We ran r2SCAN meta-GGA on Au$_\text{Ta}$ in hexagonal Ta$_{5}$N$_{6}$ (space group P6$_{3}$/mcm) (energetically preferred site among the inequivalent ones) (remark: not checked against measurements; the ideal crystal is unstable in this method) and found that its solution energy (against bulk Au and bulk Ta) is 5.41 eV.
When one N2 molecule in amorphous SnO2 (at one cell's lowest site, centred 2.24 Å from the nearest atom of the undisturbed glass, closest contact N to O 2.39 Å) is calculated with r2SCAN+rVV10 (remark: not checked against measurements; a learned potential made the glass; for the intact gas, which may also react with the glass), the solution energy (from the free gas, negative if bound) is 0.88 eV and the zero-point correction to the solution energy is 0.08 eV.